Simulation summary

compound; space group; system; functional; remark; result
reaction Al(acac)(CH3)2* → Al(acac)(CH3)* + CH3* on Mo(321); -; acac: acetylacetonate; harmonic transition-state theory on r²SCAN+rVV10//rev-vdW-DF2; "the same calculation in rev-vdW-DF2 missed its lab check on barriers; a stray imaginary mode, so a lower structure may lie near; the barrier may be far too high, as the path may not begin at the reactant's lowest pose; no saddle was found on the path"; "log10 of the forward rate constant in s⁻¹ (200 °C) 6.9; log10 of the forward rate constant in s⁻¹ (300 °C) 8.0; log10 of the forward rate constant in s⁻¹ (400 °C) 8.8; log10 of the backward rate constant in s⁻¹ (300 °C, per site at unit coverages) 3.4; log10 of the reaction probability per collision from the gas (300 °C) 0.0"
Hf0.5Zr0.5O2:Ca (Pca2₁, 9.38% cation-site substitution, 4.69% of O sites vacant for charge balance); -; zero stress, single Zr15Hf14Ca3O61 SQS, single domain, axis 1 ∥ long axis, axis 3 ∥ P (fluorite reference); GGA-PBEsol; "not checked against measurements; a more distorted form of the stress-free polar phase is lower"; "elastic constant C44 64 GPa; elastic constant C55 54 GPa; elastic constant C66 78 GPa"
amorphous Al2O3 surface bearing 7.2 OH groups per nm²; -; reaction OH* + OctSH → C8H17S* + H2O (OctSH = 1-octanethiol), surface cell area 2.22 nm²; r²SCAN+rVV10; "one patch of a glass that a learned potential made; the slab has a lower form"; "H-O distance at the transition state (a bond that the reaction forms) 1.16 Å; Al-S distance at the transition state (a bond that the reaction forms) 2.77 Å; S-H distance at the transition state (a bond that the reaction breaks) 1.70 Å; Al-O distance at the transition state (a bond that the reaction breaks) 1.85 Å; lower bound on the transition state's imaginary frequency 489 cm-1; zero-point correction to the transition-state energy (relative to the separated reactants) 0.00 eV"
α-cristobalite SiO2(101) with single silanols (one OH per surface Si) at 4.9 per nm²; -; reaction O-H* + Y(MeCp)3 → O-Y(MeCp)2* + MeCpH (first ligand exchange), 1.63 nm² supercell; r²SCAN+rVV10; -; "Bader charge of the reacting O atom at the transition state -1.52 e; Bader charge of the reacting H atom at the transition state 0.45 e; Bader charge of the reacting Y atom at the transition state 2.03 e"
(105) symmetric tilt boundary with tilt axis [010] in C11b WSi2; -; -; r²SCAN + Landauer transport; "this method missed its lab check on pure metals' clean boundaries; sensitive to the cell, as the crystal has few channels; may not be converged"; "specific resistance 7.77 fΩ m²; mean electron reflection probability 54.4 %; Landauer conductance per area 0.06997 ×10¹⁵ S/m²"
amorphous InGaZnO4 quenched at 270 K/ps; -; "O atom (bonded to 1 In and 2 Ga; to 1 In, 2 Ga and 1 Zn without the defect; 2.73 Å from the defect) at an O vacancy holding one H (charge -1; as H on metal; the missing O was bonded to 2 In and 2 Zn; nearest metals Zn at 1.8 Å, In at 2.1 Å, Zn at 2.1 Å, In at 2.4 Å and Ga at 3.3 Å)"; r²SCAN; "not checked against measurements; a learned potential made the glass; it may ionize in a larger cell; metals trap two of the electrons, and in HSE06 such forms are almost never as stable as charge +1; without the cell's charged background, about 0.2 eV higher per unit of positive charge; with the core hole its sign may differ"; "initial-state O 1s binding-energy shift (relative to its element's mean in the defect-free film) -0.07 eV; initial-state O 1s binding-energy shift (relative to the same atom without the defect) -0.16 eV"
bare (0001) face of ruthenium; -; reaction HfCp2Cl2 → Hf(C5H5)2Cl* + Cl* (HfCp2Cl2 = dichlorobis(cyclopentadienyl)hafnium), surface cell area 1.01 nm²; RPBE//r²SCAN+rVV10; "not checked against measurements; other bonds change too"; reaction energy (from the separated reactants to the adsorbed products) 0.62 eV
gas-phase ion-pair formation e⁻ + Rh(hfac)(C2H4)2 → Rh(hfac)(C2H4)⁻ + C2H4⁺ + e⁻; -; hfac: hexafluoroacetylacetonato; B2GP-PLYP-D3(BJ)//ωB97X-D3(BJ); not checked against measurements; thermochemical threshold energy at 0 K 10.30 eV
non-crystalline In–Ga–Zn oxide with [In]:[Ga]:[Zn] = 2:1:1; -; "O atom (neighbours In at 2.08 Å (which has 6 O), In at 2.15 Å (4 O), In at 2.15 Å (5 O), In at 2.57 Å (5 O); 3.49 Å from the defect) at an O vacancy (charge 0; the missing O was bonded to 4 In; nearest metals In at 1.9 Å, In at 2.2 Å, In at 2.6 Å, In at 2.7 Å and Zn at 3.2 Å), convolved with a 1 eV broadening function, energies calibrated on the observed peak of ZnO"; r²SCAN with a full core hole; "such values missed their lab check; a learned potential made the glass"; "onset of the O K-edge absorption (where the cross-section reaches 0.25 Mb) 531.27 eV; centroid of the O K-edge absorption (over 528 to 548 eV) 538.43 eV; peak energy of the O K-edge absorption (1st of 3 peaks) 533.5 eV; peak energy of the O K-edge absorption (2nd of 3 peaks) 539.6 eV; peak energy of the O K-edge absorption (3rd of 3 peaks) 545.5 eV"
cubic CaF2; No. 225; fluorite structure, uniaxial tension along [110], all other stress components relaxed; GGA-PBEsol; "the same calculation in r2SCAN missed its lab check; in r2SCAN an instability sets in before the peak"; ideal tensile strength (first peak of the true stress) 11.6 GPa
Ni single atom on a free-standing 1H-MoTe2 monolayer with a single O-for-Te substitution in the top Te layer; -; -; r²SCAN+rVV10; not checked against measurements; "barrier to pass through the sheet from where it lands (from above) 0.60 eV; barrier to pass through the sheet from where it lands (from below) 0.83 eV"
Ga2O3 (amorphous); -; "O atom (bonded to 3 Ga; 2.55 Å from the defect) at an O vacancy holding one H (charge -1; as H on metal; the missing O was bonded to 3 Ga; nearest metals Ga at 1.5 Å, Ga at 1.7 Å, Ga at 2.2 Å, Ga at 2.9 Å and Ga at 3.4 Å)"; r²SCAN; "such values missed their lab check; a learned potential made the glass; metals trap two of the electrons, and in HSE06 such forms are almost never as stable as charge +1; includes a lasting rearrangement of the glass"; "quadrupole coupling C_Q of ¹⁷O 6.18 MHz; field-gradient asymmetry η 0.37"